Computed values

We ran DD-r2SCAN on Hf-site W (W_Hf) in HfO2 (#29) (lowest-energy configuration for each charge state) (remark: the supercell may bias an open shell's anisotropy; not checked against measurements) and found that its lowest principal value of the elastic dipole (positive if it expands the crystal) (charge 0) is -4.0 eV, its middle principal value of the elastic dipole (positive if it expands the crystal) (charge 0) is -3.0 eV and its highest principal value of the elastic dipole (positive if it expands the crystal) (charge 0) is -2.8 eV.
We ran DD-r2SCAN on interstitial Zn (Zn_i) in InGaZnO4 (#10) (ordered cation sublattice, most stable configuration taken separately for each charge state) (remark: the same atoms are lower as another defect; not checked against measurements) and found that its lowest principal value of the elastic dipole (positive if it expands the crystal) (charge +2, Fermi level at the valence band top) is 8.3 eV, its middle principal value of the elastic dipole (positive if it expands the crystal) (charge +2, Fermi level at the valence band top) is 15.7 eV and its highest principal value of the elastic dipole (positive if it expands the crystal) (charge +2, Fermi level at the valence band top) is 34.2 eV.
When the reaction [C2H3O2]* + HfCl4 → Cl* + [C2H3O2]HfCl3* at a full inhibitor layer of acetic acid (bound by AcOH → C2H3O2* + ½ H2; 7.2 per nm²) on bare Pt(111) (1.67 nm² cell) is calculated with rev-vdW-DF2//r2SCAN+rVV10 (remark: not checked against measurements; an inhibitor lifts off the surface, over an unknown barrier; an unconfirmed saddle; includes a rearrangement of the surface), the transition-state energy (relative to the separated reactants) is -0.42 eV.
When Si-site P next to O-site F (P_Si–F_O) in low quartz (SiO2) (charge -1, spin 1/2, about C1 symmetry, nucleus: F with 1 Si at 1.69 Å, part of the defect, 2.64 Å from the atom with the most spin) is calculated with r2SCAN on HSE06 geometries (remark: this charge is never the stable one), the net spin on the atom (in its Voronoi cell) is 0.042 electrons.
We ran r2SCAN+rVV10 on a vacuum-separated ZrO2 (-111) slab containing 5 cation layers and constructed from the monoclinic structure (space group P21/c) (clean slab with optimized in-plane lattice vectors, areas as cleaved) (remark: not checked against measurements) and found that its mean cation Bader charge in cation layer 1 (counted from the surface, mean of both faces) is 2.64 e, its mean cation Bader charge in cation layer 2 (counted from the surface, mean of both faces) is 2.67 e and its mean cation Bader charge in cation layer 3 (counted from the surface, mean of both faces) is 2.67 e.
When ZrIr (Cmcm) ((111) top surface, current along [10-1], single crystal with fully diffuse surfaces) is calculated with r2SCAN + a Boltzmann size-effect model (remark: not checked against measurements; its bulk resistivity comes from a calculation that missed its lab check), the square-wire resistivity at 295 K (5 nm wide) is 42.9 μΩ cm, the square-wire resistivity at 295 K (10 nm wide) is 27.5 μΩ cm and the square-wire resistivity at 295 K (20 nm wide) is 19.6 μΩ cm.
We ran r²SCAN on interstitial H next to a Hf monovacancy (H_i–V_Hf) in HfZrO4 (#7) (polar o-phase, (001) planes stacked Hf/Zr/Hf/Zr, q = -1) (remark: such values missed their lab check, which had only other elements; the frozen core may make Hf's shifts 10 to 20% too large) and found that its initial-state Hf 4f binding-energy shift from the perfect crystal (one atom 3.7 Å from the defect's centre) is -0.43 eV and its initial-state Hf 4f binding-energy shift from the perfect crystal (one atom 3.8 Å from the defect's centre) is -0.03 eV.
We ran r²SCAN on an extra Zn atom in amorphous Al2O3 (charge 0, mean over cells' lowest sites) (remark: a learned potential made the glass) and found that its Bader charge of Zn is 0.11 e and its net spin moment is 0 μB.